DFT results

| Crystal | System | Functional | Remark | q$_{ads}$ (Bader) [e] | ΔΦ$_{ads}$ [eV] | Largest harmonic frequency of the adsorbed species [1/cm] |
|---|---|---|---|---|---|---|
| CH$_{2}$ adsorbed on Ir(111) already carrying 2.9 PF$_{3}$ adsorbates per square nanometre | 1.03 nm² cell | rev-vdW-DF2 | an adsorbed state may be short-lived | -0.19 | -0.14 | 2982 |